Computed values

Calculations on the bond-breaking step that turns adsorbed CH3CH(CH3)NC(CH3)N into adsorbed CH3C(CH3)NC(CH3)N plus hydrogen adatom on Co/Si-terminated CoSi(100) with harmonic transition-state theory on optB88-vdW//rev-vdW-DF2 (remark: the same calculation in rev-vdW-DF2 missed its lab check on barriers) yield a log10 kf(200 °C) in s⁻¹ of 6.7, a log10 kf(300 °C) in s⁻¹ of 7.9, a log10 kf(400 °C) in s⁻¹ of 8.8 and a lg(k_rev/s⁻¹) at 300 °C, site-normalised, unit coverages of 10.2.
Calculations on orthorhombic (oIII, Pca2_1) Hf0.5Zr0.5O2 with 1.56% of its oxygen sites left vacant without charge compensation (coherently strained (111) film, +2% biaxial, disorder represented by one Hf16Zr16O63 quasirandom cell, single ferroelectric domain, 1-axis long, 3-axis parallel to the fluorite-referenced polarization) with r2SCAN+rVV10 (remark: not checked against measurements) yield an elastic stiffness constant C44 of 86 GPa, an elastic stiffness constant C55 of 75 GPa and an elastic stiffness constant C66 of 117 GPa.
With transition-state theory on optB88-vdW//r2SCAN+rVV10, we obtain for the reaction Hf(MeCp)2Me(OMe) → Hf(MeCp)2(OMe)* + Me* (Hf(MeCp)2Me(OMe) = methoxo(methyl)bis(methylcyclopentadienyl)hafnium) at a full inhibitor layer of butanal (bound by butanal → C4H7O* + ½ H2; 4.0 per nm²) on bare W(110) (1.48 nm² cell, gas at 10 Pa) (remark: not checked against measurements; an unconfirmed saddle; with estimated vibrations) a log10 of the surface reaction rate constant relative to the adsorbed state, k in s⁻¹, T = 250 °C of -16.4.
Calculations on the gas-phase reaction Hf(N(CH3)2)3Cp + cyclo[NHSiH2NHSiH2] → Hf(cyclo[NSiH2NHSiH2])(N(CH3)2)2Cp + HN(CH3)2 (second reactant: a molecular model of a silazane ring of two Si; surface modeled: silicon nitride) with r2SCAN-D4//ωB97X-D3(BJ) (remark: not checked against measurements; a structure keeps a stray imaginary mode) yield an activation enthalpy at 298 K relative to the separated reactants on the singlet surface of 4.0 kJ mol⁻¹.
Calculations on an isolated neutral He–Zr atom pair (lowest-energy electronic state found) with scalar-relativistic r2SCAN yield an energy difference ΔE between the second-lowest and lowest electronic configurations found at a separation of 0.35 Å of 0.90 eV, an energy difference ΔE between the second-lowest and lowest electronic configurations found at a separation of 0.4 Å of 0.86 eV, an energy difference ΔE between the second-lowest and lowest electronic configurations found at a separation of 0.45 Å of 0.82 eV, an energy difference ΔE between the second-lowest and lowest electronic configurations found at a separation of 0.5 Å of 0.53 eV, an energy difference ΔE between the second-lowest and lowest electronic configurations found at a separation of 0.6 Å of 0.09 eV and an energy difference ΔE between the second-lowest and lowest electronic configurations found at a separation of 0.7 Å of 0.18 eV.
With PBEsol (partly with r2SCAN force constants) + T-matrix and Boltzmann transport, we obtain for Sb on Ge's site in zinc-blende GeSi (F-43m) (ordered model, charge +1, no free-carrier scattering, 1e20 defects/cm³) (remark: the same calculation in r2SCAN missed its lab check on dopants that give free carriers; the real, disordered material conducts heat much less well) an average phonon-defect scattering rate at 0.5 THz due to force-constant changes only of 0.00041 ns⁻¹, an average phonon-defect scattering rate at 1 THz due to force-constant changes only of 0.0077 ns⁻¹, an average phonon-defect scattering rate at 1.5 THz due to force-constant changes only of 0.057 ns⁻¹, an average phonon-defect scattering rate at 2 THz due to force-constant changes only of 0.45 ns⁻¹, an average phonon-defect scattering rate at 3 THz due to force-constant changes only of 9.0 ns⁻¹ and an average phonon-defect scattering rate at 4 THz due to force-constant changes only of 3.9 ns⁻¹.
Calculations on a Zn atom (neighbours O at 1.87, 2.01, 2.03 and 2.12 Å; nearest metal Zn at 2.83 Å; 2.14 Å from the defect) at an O vacancy (charge +2; the missing O was bonded to 2 In and 1 Zn; nearest metals Zn at 2.1 Å, In at 2.4 Å, In at 2.4 Å, Zn at 3.0 Å and In at 3.3 Å) in amorphous oxide with a metal composition of In:Ga:Zn = 5:1:6 with LAK on r2SCAN geometries (remark: such values missed their lab check; a learned potential made the glass; includes a lasting rearrangement of the glass) yield a ⁶⁷Zn NMR quadrupolar coupling parameter C_Q of 33.8 MHz and a quadrupolar asymmetry of 0.60.
Calculations on the etch step (*N)2(*NH)Si(NH2) + HCl(g) → (*N)2(*NH)SiCl + NH3(g) (HCl replacing NH2) on Si3N4 (amorphous, surface NH2: 4.3 nm⁻², surface NH: 4.3 nm⁻²) (Si site with initial Si-N bond lengths of 1.71, 1.71, 1.81 and 1.85 Å, cleavage of the 1.71 Å bond, 1.16 nm² surface cell) with r2SCAN+rVV10 (remark: its edge-sharing tetrahedra may be unusually reactive; one patch of a glass that a learned potential made; one site of one small amorphous model; the surface is metastable, as it has a lower form) yield a newly formed Si–Cl bond distance in the product state of 2.11 Å.
With r2SCAN+rVV10, we obtain for rutile TiO2 with 2 Al for Ti and 1 O vacancy in 8 formula units (lowest arrangement found, (110) film clamped to the lattice of MoO2, space group P1, the ideal rutile cell's axes a ≤ b) (remark: this method missed its lab check; the cell is polar, so this may be a frozen ferroelectric's response; r2SCAN+rVV10 missed a lab check of how strain shifts anatase's soft mode; undoped rutile TiO2 comes out much too soft) a polar soft-mode frequency ωSM along a of 88 cm⁻¹, a frequency of the soft mode polarized along b of 88 cm⁻¹, a wavenumber of the soft transverse optical phonon polarised along c of 139 cm⁻¹, a relative weight of the soft mode in the phonon part of the permittivity (E ∥ a) of 0.48, a soft-mode fraction of the ionic dielectric constant along b of 0.48 and a proportion of the ionic dielectric response along c arising from the soft phonon of 0.16.
With scalar-relativistic r2SCAN, we obtain for an isolated neutral S–Sb atom pair (state: lowest found, ratio: interaction energy / unscreened nuclear repulsion energy) (remark: not checked against measurements) a Coulomb screening function at an internuclear distance of 1.2 Å of 0.00619, a Coulomb screening function at an internuclear distance of 1.3 Å of 0.00442, a Coulomb screening function at an internuclear distance of 1.4 Å of 0.00301, a Coulomb screening function at an internuclear distance of 1.5 Å of 0.00192, a Coulomb screening function at an internuclear distance of 1.6 Å of 0.00108 and a Coulomb screening function at an internuclear distance of 1.8 Å of 1.96e-05.
Calculations on an O atom (neighbours Ga at 1.82 Å (which has 4 O), Zn at 1.90 Å (4 O), Ga at 1.92 Å (3 O); 3.29 Å from the defect) at an O vacancy holding one H (charge -1; as H on metal; the missing O was bonded to 1 In and 2 Ga; nearest metals Ga at 1.7 Å, In at 1.8 Å, Ga at 2.3 Å, Ga at 3.2 Å and Ga at 3.3 Å) in amorphous In-Ga-Zn oxide (In:Ga:Zn = 1:4:1) with HSE06 ΔSCF on r2SCAN geometries (remark: not checked against measurements; a learned potential made the glass; metals trap two of the electrons, and in HSE06 such forms are almost never as stable as charge +1; without the cell's charged background, about 0.2 eV higher per unit of positive charge) yield an O 1s BE shift vs. mean O BE of the defect-free film of -0.63 eV.
With transition-state theory on r2SCAN+rVV10, we obtain for the etch step *SnF + HF(g) → *SnF-F + H (on 1 O) (HF splitting its H-F bond) on fluorinated rutile SnO2(110), with 4.7 terminal F and 4.7 bridging F per nm² (lateral cell size: 1.29 nm²) (remark: not checked against measurements; sensitive to the slab's thickness) a log₁₀ of the barrier-crossing rate (s⁻¹ per free site) from the gas phase at 25 °C and 1 Torr of -16.5, a log₁₀ of the barrier-crossing rate (s⁻¹ per free site) from the gas phase at 250 °C and 1 Torr of -8.7, a log₁₀ of the barrier-crossing rate (s⁻¹ per free site) from the gas phase at 600 °C and 1 Torr of -4.5, a log₁₀[k(25 °C)/s⁻¹] for reaction from the adsorbed complex of -13.9, a log₁₀[k(250 °C)/s⁻¹] for reaction from the adsorbed complex of -3.0 and a log₁₀[k(600 °C)/s⁻¹] for reaction from the adsorbed complex of 2.8.